First-principles data

compound & symmetry & case & functional & remark & result \\
\hline
AlInMnNi & P4mm & 1 + 1 superlattice & PBE+D2 & - & near-Fermi-level density of states (DOS, window half-width ≈ 0.4 eV) 0.543 states/eV per atom; spin polarization near the Fermi level -9.99 %; maximum local spin moment 2.784 μB \\
Hf₃Zr₃C₂N₂ & Pm, #6 & (1,1) superlattice & DFT (r2SCAN) & - & near-Fermi-level density of states (DOS, window half-width ≈ 0.4 eV) 0.448 states/eV per atom \\
L21 VCo₂Sn & - & - & LDA (VWN) & doubtful & near-Fermi-level density of states (DOS, window half-width ≈ 0.4 eV) 1.121 states/eV per atom; spin polarization near the Fermi level 22.40 % \\
W₆ReMo & P2/m, #10 & (2,2) superlattice & DFT (r2SCAN) & - & near-Fermi-level density of states (DOS, window half-width ≈ 0.4 eV) 0.554 states/eV per atom \\
InGaSbBi & R3m, #160 & (1,1) superlattice & DFT-PBEsol & - & near-Fermi-level density of states (DOS, window half-width ≈ 0.4 eV) 0.133 states/eV per atom; maximum zone-centre phonon frequency ω_max of the modelled cell 187.6 cm⁻¹ \\
Ru₂ZnSn & P4/mmm, #123 & - & MS2 & - & near-Fermi-level density of states (DOS, window half-width ≈ 0.4 eV) 0.971 states/eV per atom \\
Co3SiGe & P-6m2 & 1 + 1 superlattice & r²SCAN+rVV10 & - & near-Fermi-level density of states (DOS, window half-width ≈ 0.4 eV) 0.720 states/eV per atom; spin polarization near the Fermi level -39.75 %; maximum local spin moment 1.162 μB \\
In & I4/mmm, #139 & - & DFT-PBEsol & - & near-Fermi-level density of states (DOS, window half-width ≈ 0.4 eV) 0.476 states/eV per atom \\
ZrAlFe₄ & F4̄3m, #216 & (1,1) superlattice & DFT-PBE & - & near-Fermi-level density of states (DOS, window half-width ≈ 0.4 eV) 0.743 states/eV per atom; spin polarization near the Fermi level -0.70 %; maximum local spin moment 1.674 μB \\
Mg₂Cu₂SnSb & P4̄m2, #115 & (1,1) superlattice & DFT (r2SCAN) & - & near-Fermi-level density of states (DOS, window half-width ≈ 0.4 eV) 0.241 states/eV per atom \\
Hf₂N & P4₂/mnm, #136 & - & PW91 & - & near-Fermi-level density of states (DOS, window half-width ≈ 0.4 eV) 0.421 states/eV per atom \\
AlAg & P4/nmm & - & RPBE & - & near-Fermi-level density of states (DOS, window half-width ≈ 0.4 eV) 0.247 states/eV per atom \\
Nb₂MoWS₂Se₆ & Pmm2, #25 & (1,1) superlattice & r²SCAN+rVV10 & - & near-Fermi-level density of states (DOS, window half-width ≈ 0.4 eV) 0.410 states/eV per atom \\
AgAuYTlO₄ & P3m1, #156 & (1,1) superlattice & DFT-PBEsol & doubtful & near-Fermi-level density of states (DOS, window half-width ≈ 0.4 eV) 0.105 states/eV per atom \\
WGeSi & Cmcm, #63 & - & DFT-PBE & - & near-Fermi-level density of states (DOS, window half-width ≈ 0.4 eV) 0.187 states/eV per atom \\
ordered PdSn₀.₅Ge₀.₅ & Pmn2₁, #31 & - & DFT (LDA) & - & near-Fermi-level density of states (DOS, window half-width ≈ 0.4 eV) 0.260 states/eV per atom \\